{"compound": "C8H8OSe2", "space_group": "P-1, No. 2", "method": "rVV10", "lowest zone-centre optic mode frequency (negative when imaginary) [cm-1]": 30.53}
{"compound": "BeHg3S4", "space_group": "R3m, No. 160", "method": "PET-OMAD-S (machine-learned potential)", "lowest zone-centre optic mode frequency (negative when imaginary) [cm-1]": 17.14}
{"compound": "SnC8Si3", "space_group": "P3m1", "method": "PET-MAD-S 1.6 (machine-learned potential)", "lowest zone-centre optic mode frequency (negative when imaginary) [cm-1]": 58.18}
{"compound": "Sc4IrCo", "space_group": "P4/mmm", "method": "MACE-MPA-0 (machine-learned potential)", "lowest zone-centre optic mode frequency (negative when imaginary) [cm-1]": 51.93}
{"compound": "Ba2Fe2OSe2Br2", "space_group": "I4/mmm, No. 139", "method": "PBEsol", "lowest zone-centre optic mode frequency (negative when imaginary) [cm-1]": -27.98}
{"compound": "Y5Ge2O12", "space_group": "C2/m, No. 12", "method": "MACE-MPA-0 (machine-learned potential)", "lowest zone-centre optic mode frequency (negative when imaginary) [cm-1]": 104.8}
{"compound": "ScYAl2O6", "space_group": "P-3m1, No. 164", "method": "PBEsol", "lowest zone-centre optic mode frequency (negative when imaginary) [cm-1]": 121.2, "mean electronic dielectric constant ε∞": 4.005, "static refractive index n(0) averaged over directions": 2.001, "birefringence Δn (ne − no)": -0.059}
{"compound": "BeMg2Te2Se", "space_group": "Cm, No. 8", "method": "r2SCAN", "lowest zone-centre optic mode frequency (negative when imaginary) [cm-1]": 37.63, "mean electronic dielectric constant ε∞": 5.362, "static refractive index n(0) averaged over directions": 2.316}
{"compound": "Zn3PbTe4", "space_group": "P-43m", "method": "MACE-MPA-0 (machine-learned potential)", "lowest zone-centre optic mode frequency (negative when imaginary) [cm-1]": 14.67}
{"compound": "Nb3Ti2Mo2", "space_group": "R-3m, No. 166", "method": "PET-OMat-S (machine-learned potential)", "lowest zone-centre optic mode frequency (negative when imaginary) [cm-1]": 118.7}
{"compound": "WMoRu5Ag", "space_group": "Amm2", "method": "PET-MAD-S 1.6 (machine-learned potential)", "lowest zone-centre optic mode frequency (negative when imaginary) [cm-1]": 92.21}
{"compound": "In3P2As", "space_group": "I4/mmm, No. 139", "method": "PET-OMat-S (machine-learned potential)", "lowest zone-centre optic mode frequency (negative when imaginary) [cm-1]": 20.63}
{"compound": "SbRuO3", "space_group": "Pm-3m, No. 221", "method": "MACE-MPA-0 (machine-learned potential)", "lowest zone-centre optic mode frequency (negative when imaginary) [cm-1]": -253.6}
{"compound": "C2H6Cd", "space_group": "P2_1/c, No. 14", "system": "external pressure of 2 GPa", "method": "rVV10", "lowest zone-centre optic mode frequency (negative when imaginary) [cm-1]": 35.55}
{"compound": "Hf2ReMn3", "space_group": "R-3m, No. 166", "method": "PBEsol", "lowest zone-centre optic mode frequency (negative when imaginary) [cm-1]": 107.8}
{"compound": "Sc4AuAg2Cd", "space_group": "R-3m", "method": "PET-OMAD-S (machine-learned potential)", "lowest zone-centre optic mode frequency (negative when imaginary) [cm-1]": 41.52}
{"compound": "RbAgC2", "space_group": "P4_2/mmc, No. 131", "method": "PBEsol+D3", "lowest zone-centre optic mode frequency (negative when imaginary) [cm-1]": 38.07}
{"compound": "Ti3V2C3N2", "space_group": "I4/mmm, No. 139", "method": "MACE-MPA-0 (machine-learned potential)", "lowest zone-centre optic mode frequency (negative when imaginary) [cm-1]": 143.3}
{"compound": "Fe3Zn", "space_group": "Fm-3m, No. 225", "method": "PBEsol", "lowest zone-centre optic mode frequency (negative when imaginary) [cm-1]": 186.7}
{"compound": "NbMoCr2C2", "space_group": "Pm", "method": "PBEsol", "lowest zone-centre optic mode frequency (negative when imaginary) [cm-1]": 145.0}
{"compound": "Mn3CdGe2", "space_group": "P6/mmm, No. 191", "method": "PBEsol", "lowest zone-centre optic mode frequency (negative when imaginary) [cm-1]": 34.83}
{"compound": "Y3Ga2PbGe", "space_group": "Cm, No. 8", "method": "PBEsol", "lowest zone-centre optic mode frequency (negative when imaginary) [cm-1]": 44.79}
{"compound": "NbFe2Al", "space_group": "P4/mmm", "method": "PET-OMat-S (machine-learned potential)", "lowest zone-centre optic mode frequency (negative when imaginary) [cm-1]": 159.4}
{"compound": "Y2MnNi4P3", "space_group": "P-4m2, No. 115", "method": "PBEsol", "lowest zone-centre optic mode frequency (negative when imaginary) [cm-1]": 113.5}
{"compound": "FeCoNi6", "space_group": "P4/mmm", "method": "PET-OMat-S (machine-learned potential)", "lowest zone-centre optic mode frequency (negative when imaginary) [cm-1]": 141.7}
{"compound": "BaRh3Sn2", "space_group": "P6/mmm, No. 191", "method": "SevenNet-0 (machine-learned potential)", "lowest zone-centre optic mode frequency (negative when imaginary) [cm-1]": 32.73}
{"compound": "Cr3Fe2Co2", "space_group": "Cm, No. 8", "method": "PET-OMat-S (machine-learned potential)", "lowest zone-centre optic mode frequency (negative when imaginary) [cm-1]": 94.81}
{"compound": "HAlSeO5", "space_group": "C2/c", "method": "MACE-MPA-0 (machine-learned potential)", "lowest zone-centre optic mode frequency (negative when imaginary) [cm-1]": 68.69}
{"compound": "DyAgSe2", "space_group": "R-3m, No. 166", "method": "MACE-MPA-0 (machine-learned potential)", "lowest zone-centre optic mode frequency (negative when imaginary) [cm-1]": 42.40}
{"compound": "ordered Mg0.5Hg0.25Zn0.25Se0.25Te0.75", "space_group": "Pmm2, No. 25", "method": "PBEsol", "lowest zone-centre optic mode frequency (negative when imaginary) [cm-1]": 26.24}
{"compound": "TaW7", "space_group": "P4/mmm, No. 123", "method": "EAM (force field)", "lowest zone-centre optic mode frequency (negative when imaginary) [cm-1]": 125.2}
{"compound": "Co3AgAl4", "space_group": "Im-3m, No. 229", "method": "MACE-MPA-0 (machine-learned potential)", "lowest zone-centre optic mode frequency (negative when imaginary) [cm-1]": 109.3}